Computed values

| Formula | Symmetry | Case | Theory | Remark | Result |
|---|---|---|---|---|---|
| CsKH2F4 | I422, #97 | +0.8% biaxial strain in the (001) plane | DFT (PBEsol) | - | calculated bandgap 6.50 eV |
| SnGeSi4O12 | C2, #5 | at 2 GPa | HSE06@PBE | - | calculated direct gap Eg,dir 5.800 eV |
| Al2AsSb | P3m1, #156 | -2% biaxial strain in the (0001) plane | B3PW91 | - | calculated bandgap 1.49 eV |
| Ta2Nb3N5 | P-6m2, #187 | -1.5% biaxial strain in the (0001) plane | DFT (PBE) | without LO-TO splitting | highest optical phonon frequency at Γ 619 1/cm |